## Fe3Te [P-3m1, trigonal]
r2SCAN results
formation energy: 0.00 eV per atom